{"formula": "Ga6TbLi", "sg": "Fm-3m", "xc": "r2SCAN", "density [g/cc]": 6.64, "formation energy with respect to competing phases [meV per atom]": 132, "density of states at the Fermi energy [per eV per atom]": 0.35}
{"formula": "MnYRbF6", "sg": "F-43m", "xc": "r2SCAN+U", "highest magnetic moment on any atom [μB]": 4.28, "μ_0M_s [T]": 0.00, "magnetic energy difference ΔE = E_other − EFM (lowest-energy other order) [meV per magnetic atom]": 0.0}
{"formula": "ZnPd2Mn", "sg": "P4/mmm", "xc": "r2SCAN", "density [g/cc]": 9.66, "formation energy with respect to competing phases [meV per atom]": -3, "E_coh [eV atom⁻¹]": 3.80, "density of states at the Fermi energy [per eV per atom]": 0.16}
{"formula": "BiAc3Se3", "sg": "R3c", "xc": "r2SCAN+rVV10", "computed E_gap [eV]": 0.95}